Compound	Symmetry	System	Functional	Result	experiment
Ba4TiAs4	P-43n	gap: HSE06, wavelength: 589, thickness: 500	r²SCAN+rVV10 with independent particles and HSE06's gap	difference in optical absorption threshold between polarizations 0.00 eV; optical absorption coefficient α at 589 nm 24.73 per μm; photovoltaic efficiency limit for an absorber thickness of 500 nm 29.6 %; independent-particle electronic dielectric constant 8.54	-
FeB-type YNi	#62	-	r2SCAN	formation energy -0.37 eV atom⁻¹	-
ordered Hf0.5Ti0.5N	#166	interstitial P (P_i)	r2SCAN	Δμ_tot of the cell upon incorporation of a single P atom 0.00 Bohr magnetons	-
Bi2MgSnO6(100)	#14	-	r2SCAN	surface energy γ 0.94 J/m²	-
La2Cu7Al3(010)	#10	slab: large	r2SCAN	r²SCAN adsorption energy of O -1.998 eV	-
Mn5Rh6Al	Cmmm	-	r2SCAN	max. atomic moment 3.93 Bohr magnetons; μ_0M_s 0.00 T; absolute spin polarisation at the Fermi level 0.00 %; magnetic energy difference ΔE = E_other − E_FM (lowest-energy other order) -27 meV per magnetic atom	-
Tl2TeS4	#14	-	r²SCAN+rVV10	ρ 5.40 g/cm3; formation energy ΔE_cp relative to the most competing phases 91 meV atom⁻¹; atomization energy per atom 2.94 eV atom⁻¹	-
SrMgHf7O16	#1	-	PBE0	magnetization M 0.00 μB/atom	-
3R-WS2	#160	-	r²SCAN+D4	bulk modulus 57 GPa	WS2 (P63/mmc): bulk modulus 61 GPa
ordered MgTe0.25Se0.75	#160	-	r²SCAN+rVV10	mean atomic volume 27.7 Å³ per atom	-
ZnIn2SnO6(111)	#73	-	r2SCAN	ionisation energy 6.39 eV	-
tetragonal YOF	P4/nmm	V on Y's site	the study of a defect (r²SCAN, against HSE06's band edges)	defect formation energy (DFE) with E_F at the center of the band gap, under defect-favoring growth conditions 1.50 eV	-
Sr2PBr	#166	-	QSGW with the vertex	vertex-corrected QSGW band gap 3.02 eV; minimum direct band gap from QSGW with vertex corrections 3.02 eV	-
Y2ZrO5	#62	-	r2SCAN	ε_∞ 4.67; lowest optical phonon frequency at Γ 76 cm⁻¹; top of the phonon spectrum at Γ with the LO–TO correction applied 674 cm⁻¹	-
ThNBr	#129	-	HSE06	computed electronic band gap 3.62 eV	-
Li6Ba2Mg(310)	#12	-	r²SCAN+rVV10	WF 2.79 eV	-